Task: estimate the DFT-r2SCAN result for La36CrMo5O72 (space group P-1).
Answer: magnetic moment per atom 0.0 μB/atom